Computed values

w-aluminium nitride, defect pair of a Ca-on-Al substitution and a Ge-on-Al substitution, charge -1, spin 1/2, about C1 symmetry, nucleus: Al with 4 N at 1.83 to 1.90 Å, 3.27 Å from the atom with the most spin / PBEsol on HSE06 geometries (remark: this charge is never the stable one) / ²⁷Al quadrupolar coupling constant: -4.06 MHz / ∫(ρ↑ − ρ↓) dV over the atom's Voronoi cell: 0.016 electrons